DFT results

With DFT-HSE06, we obtain for the (010) surface of InGa4AsSb4 (Cm) (6.5 Å film) an average nearest-neighbor distance of 2.593 Å, a film thickness (nucleus to nucleus) of 5.077 Å and a shortest interatomic distance d_min of 2.446 Å. With r2SCAN+rVV10, we obtain for a sheet of TlCuSe (P4/nmm) (2 layers) an average nearest-neighbor distance of 2.723 Å. Calculations on a thin film exposing the (001) face of PdPtMg3 (~9 Å slab cut parallel to {110} of the tetragonal parent structure, with Li occupying the outermost Mg sites) with DFT-PBEsol yield an average nearest-neighbor distance of 2.577 Å, a thickness between the outermost atoms of 7.160 Å and a distance from a substituted site to the nearest host atom in the film of 2.577 Å. With DFT-PBEsol, we obtain for a (101) slab of Ga2TiZr2 (P4/mbm) (8.3 Å thick film) an average nearest-neighbor distance of 2.661 Å, a film thickness (nucleus to nucleus) of 7.242 Å and a shortest interatomic distance d_min of 2.549 Å. Calculations on a (001) slab of TiBaS4 (C2/c) (5.6 Å thick film) with DFT-HSE06 yield an average nearest-neighbor distance of 2.300 Å, a film thickness (nucleus to nucleus) of 4.604 Å and a shortest interatomic distance d_min of 2.080 Å. Calculations on a (100) slab of CoTa4Si (I422) (6.1 Å thick film) with DFT-r2SCAN yield an average nearest-neighbor distance of 2.516 Å, a film thickness (nucleus to nucleus) of 4.588 Å and a shortest interatomic distance d_min of 2.426 Å. Calculations on a (0001) slab of Ni2Co3 (R-3m) (10.0 Å thick film) with DFT-r2SCAN yield an average nearest-neighbor distance of 2.451 Å, a film thickness (nucleus to nucleus) of 8.038 Å and a shortest interatomic distance d_min of 2.448 Å. With DFT-HSE06, we obtain for a (11-20) slab of KAsSeO6 (P312) (9.7 Å thick film) an average nearest-neighbor distance of 1.851 Å, a film thickness (nucleus to nucleus) of 9.682 Å and a shortest interatomic distance d_min of 1.604 Å.